DFT results

* Ni3Sn-type Mg₃Cd, (10-10) facet, 10.9 Å thick film: PET-OMAD-S (machine-learned potential) γ_surf 0.64 J/m2
* TaMoSe₃Te [P3m1, trigonal], neutral point defect Cuᵢ, 24-site supercell, all Δμ = 0 relative to the elemental phases: rev-vdW-DF2 defect formation enthalpy ΔHf 0.66 eV
* ScInAlGaO₆ [R3, rhombohedral], neutral point defect Al_Ga, supercell size: 40 atoms: GGA-PBEsol average outward breathing displacement of the defect's nearest neighbours -0.058 Å, maximum host-atom displacement 0.069 Å
* cubic SrF2 [Fm-3m]: r²SCAN calculated largest eigenvalue gap in the neighborhood of the Fermi level 7.564 eV, calculated HOMO-LUMO gap 7.564 eV
* tantalum tungsten carbide (TaWC₂) [Pmm2, orthorhombic], neutral point defect Vac_Ta, 32-site supercell, all Δμ = 0 relative to the elemental phases: GGA-PBE defect formation enthalpy ΔHf 4.94 eV
* intermetallic Ti₂NiSn [Ama2, orthorhombic]: PW91 DOS at the Fermi level 0.911 states/eV per atom
* Cd₄Se₃S [P-43m, cubic]: revPBE V/N 29.5 Å³/atom
* Hf₂CO [R-3m, rhombohedral], (10-10) facet, 5.6 Å thick film: GGA-PBE WF 4.11 eV
* LaLuO3 [P3m1], (11-20) surface, 5.6 Å film: GGA-PBEsol mean nearest-neighbour distance 2.164 Å, vertical distance between the film's topmost and bottommost nuclei 4.511 Å, minimum nearest-neighbour distance 1.995 Å
* Cd₃Hg₃STe₅ [Cm, monoclinic], point defect Au_Hg (site 1 of 3), 1 of 9 replaced: LDA (remark: doubtful: it includes the strain energy of another functional's geometry) ΔE_sub 0.76 eV
* In2CO [P-6m2], (11-20) surface, 7.7 Å film: LDA (remark: doubtful) density of states within about 0.2 eV of the Fermi energy 0.047 states/eV per atom
* aluminum gallium phosphide (Al₃GaP₄) [P-43m, cubic]: CHGNet 0.3.0 (machine-learned potential) V/N 20.9 Å³/atom
* indium gallium sulfide (In₃GaS₄) [P3m1, trigonal], point defect Pb_In (site 3 of 3), 1 of 12 replaced: revPBE+D3(BJ) (remark: doubtful: it includes the strain energy of another functional's geometry) ΔE_sub 1.54 eV
* intermetallic RuCoPtNi [P4mm, tetragonal], (110) facet, 5.6 Å thick film: GGA-PBEsol (remark: doubtful) net magnetization 0.28 μB/atom
* TiSb2 [I4/mcm], (101) surface, 10.8 Å film: GGA-PBE (remark: doubtful: it includes the strain energy of another functional's geometry) γ_surf 0.86 J/m2
* Na3I2Cl [C2/c]: GGA-PBE (remark: doubtful) hole eff. mass (directional harmonic avg.) 1.058 m_0
* rock-salt KH, (001) facet, 5.6 Å thick film: r²SCAN+D3(BJ) (remark: doubtful: the cell, or its vacuum, may be too small for this result) calculated energy gap 3.60 eV
* TiSSe [P3m1], sheet, 2 layers: r²SCAN (remark: doubtful) WF 5.63 eV
* GaBAsSb [R3m], (11-20) surface, 3.8 Å film: LDA γ_surf 0.75 J/m2
* 3C-SiC [F-43m, cubic]: HSE06@PBE calculated energy gap 2.26 eV; vs lab value: band gap 2.36 eV (3C, 298 K)
* zirconium titanium oxide (ZrTiO₄) [I-4m2, tetragonal], point defect Nb_Ti, 1-in-5 doping, with -1% equibiaxial strain parallel to (001): PET-OMat-S+D3(BJ) (machine-learned potential) ΔE_sub 1.68 eV
* magnesium zinc oxide (MgZn₃O₄) [Pm-3m, cubic]: r²SCAN cell length a 4.260 Å
* Ni₂GeSi [P2₁/m, monoclinic], (010) facet, 6.8 Å thick film: GGA-PBEsol density of states within about 0.2 eV of the Fermi energy 0.447 states/eV per atom
* Cd₆SeSTe₄ [Cm, monoclinic]: LDA hole eff. mass (directional harmonic avg.) 0.122 m_0
* zirconium tin sulfide (ZrSnS₄) [Imma, orthorhombic]: GLLB-SC calculated lowest direct bandgap 1.313 eV
* ε-Cu3Sn [Pmmn], (100) surface, 4.3 Å film: r²SCAN+rVV10 density of states within about 0.2 eV of the Fermi energy 0.487 states/eV per atom
* Ga₃Al₂As₄Sb [Cm, monoclinic], neutral point defect Vac_Al (next to 4 As), supercell size: 30 atoms: GGA-PBEsol (remark: doubtful: the moment doesn't fit the electron count, so bands are partly filled on this k-mesh) total spin magnetic moment of the cell 0.554 Bohr magnetons, maximum local spin moment 0.076 Bohr magnetons
* intermetallic CoFe [Pm-3m, cubic], (110) facet, 15.6 Å thick film: PET-OMat-S (machine-learned potential) γ_surf 2.31 J/m2
* diamond cubic Si, (001) facet, 5.4 Å slab, dangling bonds saturated with H: GGA-PBEsol nucleus-to-nucleus film thickness excluding hydrogen atoms 4.026 Å, closest contact distance among atoms other than hydrogen 2.341 Å
* Lu₄Pt₂CoNiSb₄ [R3m, rhombohedral]: MACE-MPA-0 (machine-learned potential) Hill-averaged shear modulus GH 51.38 GPa, isotropic Young's modulus in the Voigt–Reuss–Hill (VRH) scheme 133.0 GPa, stiffness matrix element C11 173.7 GPa, stiffness matrix element C12 74.98 GPa, stiffness matrix element C13 73.94 GPa, stiffness matrix element C33 175.1 GPa
* epsilon-InSe, point defect Bi_Se (site 2 of 2), 1 of 16 replaced: LDA calculated HOMO-LUMO gap 0.000 eV
* hafnium platinum sulfide (HfPtS₄) [P2/m, monoclinic], nanosheet, thickness of 2 layers: PBE+D3(BJ) (remark: doubtful: the cells may differ in a second way, such as a distortion that only some of them made, so their differences needn't come from the stated change) CBM effective mass 0.47 m_0